Calculated properties

chalcopyrite Ga2AsP (I-42d), holes
functional: HSE06 + spin-orbit coupling
thermoelectric power at 600 K and a carrier density of 1e+18 cm⁻³: 575 uV/K
thermoelectric power at 600 K and a carrier density of 1e+19 cm⁻³: 379 uV/K
thermoelectric power at 600 K and a carrier density of 1e+20 cm⁻³: 201 uV/K
thermoelectric power at 600 K and a carrier density of 1e+21 cm⁻³: 77 uV/K

CLa₂N₆Si₄ (Pnma)
functional: r²SCAN
ΔH_f: -1.36 eV/atom

Al5C3N (P63/mmc), electrons
functional: HSE06 + spin-orbit coupling
thermoelectric power at 300 K and a carrier density of 1e+21 cm⁻³: -27 uV/K

AsBaCrO₆ (P312), at a temperature of 600 K
functional: r2SCAN+U
lattice thermal conductivity κ_L of an individual 100 nm crystallite along the a axis: 2.8 W m-1 K-1
κ_L along b in a single 100 nm grain: 2.8 W m-1 K-1
c-axis κ_ph within one 100 nm crystallite: 1.2 W m-1 K-1

Cu3Fe4V6O24 (P1)
functional: r2SCAN+U and HSE06
remark: signs depend on the cell's orientation
e21: -0.04 C m⁻²
e22: 0.05 C m⁻²
e23: 0.05 C m⁻²
e24: 0.10 C m⁻²
e25: -0.04 C m⁻²
e26: -0.07 C m⁻²

GeTe₄Zr (Cmc2₁), at a temperature of 600 K
functional: r2SCAN+rVV10
frequency at 50% cumulative lattice thermal conductivity for 100 nm grains: 40 cm-1
frequency at 90% cumulative lattice thermal conductivity for 100 nm grains: 78 cm-1

SnP2Se6 (R3), at 300 K
functional: r2SCAN+rVV10
lattice thermal conductivity κ_L of an individual 100 nm crystallite along the a axis: 1.9 W m-1 K-1
κ_L along b in a single 100 nm grain: 1.9 W m-1 K-1
c-axis κ_ph within one 100 nm crystallite: 0.51 W m-1 K-1

Rb₄SiTe₄ (P4₂/nmc)
functional: r2SCAN+rVV10
phonon contribution to the Helmholtz free energy (T = 50 K): 16 meV atom⁻¹
phonon contribution to the Helmholtz free energy (T = 100 K): 6 meV atom⁻¹
phonon contribution to the Helmholtz free energy (T = 200 K): -28 meV atom⁻¹
phonon contribution to the Helmholtz free energy (T = 298 K): -75 meV atom⁻¹
phonon contribution to the Helmholtz free energy (T = 600 K): -261 meV atom⁻¹
phonon contribution to the Helmholtz free energy (T = 1000 K): -567 meV atom⁻¹